aqueous cleavage of the Sn-O bond of Sn(OH)3-OGa(OH)2(H2O) (a cluster model of an oxide of In, Ga, Zn or Sn, such as IGZO or ITO) by acid hydrolysis with H3O⁺, 3 further explicit waters, etchant at 1 mol/L, hydrolysis / ωB97M-V/SMD//B3LYP-D4 (remark: this method missed its lab check; the metal has fewer neighbors than in many solids, so may react far more easily than its film; the metal may hold too few waters; ωB97M-V's barriers on metals are below measured ones; forms with a further bridge, which can be much lower, were left out) / Gibbs energy barrier at 25 °C (largest rise from the reactants or any minimum reached first): 43.5 kJ/mol / log10 of the Eyring rate per bond in s⁻¹ (25 °C, 1 mol/L of etchant): 5.2
the aqueous cleavage of the Si-Si bond of Si(SiH3)F2-SiH3 (a cluster model of silicon) by F⁻ with NH4⁺, 3 further explicit waters, etchant at 1 mol/L, its parts already together, associative path / PBE0-D3(BJ)/SMD//B3LYP-D4 (remark: this method missed its lab check) / Gibbs energy barrier at 25 °C (largest rise from the reactants or any minimum reached first): 69.6 kJ/mol / log10 of the Eyring rate per bond in s⁻¹ (25 °C, 1 mol/L of preassociated etchant): 0.6